DFT results

porous OSG (SiCOH) with CH3/Si = 2/3 (Si$_{27}$C$_{18}$O$_{45}$H$_{54}$ cell), one N2 molecule, at one cell's lowest site, centred 3.05 Å from the nearest atom of the undisturbed glass, closest contact N to H 2.83 Å / PBE0-D3(BJ) on r2SCAN+rVV10 geometries (remark: not checked against measurements; the glass is a bond-switching model) / solution energy (from the free gas, negative if bound): -0.19 eV
interstitial Sn in amorphous TaN, relaxed from the largest voids, mean over sites / RPBE on r2SCAN geometries (remark: not checked against measurements; a learned potential made the glass; the glass settled further at some sites) / solution energy (against bulk Sn): 2.01 eV
TiAl3 in I4/mmm, Li on Ti's site, rich limits set by the pure elements or spontaneous vacancies, ignoring other compounds / optB86b-vdW on r2SCAN geometries (remark: not checked against measurements) / solution energy (Ti-rich, Li from bulk Li): 1.49 eV / solution energy (Al-rich, Li from bulk Li): -0.12 eV
SiO$_{2}$ with an amorphous structure, one HF molecule, at one cell's lowest site, centred 2.49 Å from the nearest atom of the undisturbed glass, closest contact H to O 1.60 Å / rev-vdW-DF2 on r2SCAN+rVV10 geometries (remark: not checked against measurements; a learned potential made the glass) / solution energy (from the free gas, negative if bound): -0.36 eV
palladium in No. 225, Cl–vacancy complex, Cl next to 12 Pd, including the vacancy's formation, Cl taken from HCl with release of H2 / DFT (r2SCAN) (remark: not checked against measurements; run without spin, though r2SCAN would give the crystal moments) / solution energy (without zero-point energy): 2.19 eV / solution energy (with zero-point energy): 2.16 eV
tantalum nitride (Ta$_{4}$N$_{5}$) in No. 87, substitutional Si on the N site (Si$_\text{N}$), the lowest of the inequivalent sites / optB86b-vdW on r2SCAN geometries (remark: not checked against measurements) / solution energy (against bulk Si and N2): 4.94 eV
an extra Cu atom in amorphous InGaZnO4, charge +2, Fermi level at mid-gap, mean over cells' lowest sites / DFT (r2SCAN) (remark: not checked against measurements; a learned potential made the glass) / solution energy (against bulk Cu): -0.86 eV / solution energy (against a free Cu atom): -4.76 eV
interstitial Ga in amorphous Ta$_{4}$N$_{5}$, relaxed from the largest voids, mean over sites / DFT (r2SCAN) (remark: not checked against measurements; a learned potential made the glass; the glass settled further at some sites) / solution energy (against bulk Ga): 1.26 eV
interstitial Mg in amorphous MgSiO$_{3}$, charge 0, mean over cells' lowest sites / PBEsol on r2SCAN geometries (remark: not checked against measurements; a learned potential made the glass) / solution energy (against bulk Mg): -0.29 eV / solution energy (against a free Mg atom): -2.01 eV
HfSiO$_{4}$ with an amorphous structure, one N2 molecule, at one cell's lowest site, centred 2.74 Å from the nearest atom of the undisturbed glass, closest contact N to O 2.69 Å / r2SCAN+rVV10 (remark: not checked against measurements; a learned potential made the glass) / solution energy (from the free gas, negative if bound): -0.04 eV / zero-point correction to the solution energy: 0.04 eV
hydrogenated amorphous silicon nitride (SiN:H) with 20% H (modelled as Si44N62H26), one CH4 molecule, at one cell's lowest site, centred 2.1 Å from the nearest atom of the undisturbed glass, closest contact H to H 1.76 Å / PBE0-D3(BJ) on r2SCAN+rVV10 geometries (remark: not checked against measurements; the glass is a bond-switching model) / solution energy (from the free gas, negative if bound): 0.20 eV
one excess Mg atom in methyl-terminated silicate glass (SiCOH) having 2 methyl groups per 3 Si atoms, charge +2, Fermi level at mid-gap, mean over cells' lowest sites / PBEsol on r2SCAN geometries (remark: not checked against measurements; the glass is a bond-switching model) / solution energy (against bulk Mg): 0.46 eV / solution energy (against a free Mg atom): -1.26 eV